First-principles data

vdW-DF2 gives HfTi3 (Imm2) (-2.4% uniaxial strain along [100]) an electronic DOS in a window of about ±0.2 eV centered on the Fermi energy of 1.151 states/eV per atom, a Fermi-surface average of v_F of 2.495 10⁵ m/s, a ΔE vs. the undeformed cell of 3.808 meV per atom and a σ (uniaxial, tension positive) of -2.896 GPa.